B4 Ba1 Ni6 (P-3m1) was studied in r2SCAN, where its mean Bader basin volume (Ba) equals 24.4 Å³, its mean Bader basin volume (Ni) equals 12.7 Å³ and its mean Bader basin volume (B) equals 8.6 Å³.

Li1 Te2 Tl1 Zn1 (C2/m) was studied in r2SCAN+rVV10, where its mean Bader basin volume (Li) equals 3.8 Å³, its mean Bader basin volume (Tl) equals 32.7 Å³, its mean Bader basin volume (Zn) equals 17.0 Å³ and its mean Bader basin volume (Te) equals 43.8 Å³.

Ac1 Br1 C1 N2 (P2₁/m) was studied in r2SCAN, where its mean Bader basin volume (Ac) equals 22.6 Å³, its mean Bader basin volume (C) equals 6.0 Å³, its mean Bader basin volume (N) equals 16.3 Å³ and its mean Bader basin volume (Br) equals 30.9 Å³.

Within r2SCAN, C1 La8 Pd2 Ru1 (P2/m) is found to have a mean Bader basin volume (La) of 32.1 Å³, a mean Bader basin volume (Ru) of 36.6 Å³, a mean Bader basin volume (Pd) of 35.6 Å³ and a mean Bader basin volume (C) of 19.5 Å³.

Within r2SCAN, O6 Rh3 Sc1 (Cmmm) is found to have a mean Bader basin volume (Sc) of 8.7 Å³, a mean Bader basin volume (Rh) of 13.0 Å³ and a mean Bader basin volume (O) of 10.5 Å³.

Within r2SCAN, Lu2RuRh (Fm-3m) is found to have a mean Bader basin volume (Lu) of 13.7 Å³, a mean Bader basin volume (Ru) of 23.0 Å³ and a mean Bader basin volume (Rh) of 22.8 Å³.

Within r2SCAN+rVV10, Ag1 Ba1 Pu1 S3 (Cmcm) is found to have a mean Bader basin volume (Ag) of 18.8 Å³, a mean Bader basin volume (Ba) of 26.3 Å³, a mean Bader basin volume (Pu) of 20.0 Å³ and a mean Bader basin volume (S) of 27.7 Å³.

Fr3 H2 Sb1 (P-1) was studied in r2SCAN+rVV10, where its mean Bader basin volume (Fr) equals 47.0 Å³, its mean Bader basin volume (Sb) equals 58.2 Å³ and its mean Bader basin volume (H) equals 16.0 Å³.

SrCr2B6 (Immm) was studied in r2SCAN, where its mean Bader basin volume (Sr) equals 14.9 Å³, its mean Bader basin volume (Cr) equals 8.9 Å³ and its mean Bader basin volume (B) equals 9.0 Å³.

Within r2SCAN, Ti2Ga3Al3 (Pmmm) is found to have a mean Bader basin volume (Ti) of 11.6 Å³, a mean Bader basin volume (Ga) of 19.3 Å³ and a mean Bader basin volume (Al) of 13.7 Å³.

SrRuPF (P4/nmm) was studied in r2SCAN, where its mean Bader basin volume (Sr) equals 17.0 Å³, its mean Bader basin volume (Ru) equals 17.4 Å³, its mean Bader basin volume (P) equals 21.4 Å³ and its mean Bader basin volume (F) equals 14.2 Å³.

Sr5In2Al3Sn (P-6m2) was studied in r2SCAN, where its mean Bader basin volume (Sr) equals 22.5 Å³, its mean Bader basin volume (In) equals 40.9 Å³, its mean Bader basin volume (Al) equals 24.3 Å³ and its mean Bader basin volume (Sn) equals 63.6 Å³.